Computed values

## Cl-doped Σ3 (112)[1$\bar{1}$0] symmetric tilt grain boundary in bcc Mo, one solute atom per 0.73 nm²
r²SCAN results
remark: not checked against measurements
segregation energy to the free surface, referenced to a substitutional solute in bulk Mo, most favourable site on either fracture surface (negative favours segregation): -6.65 eV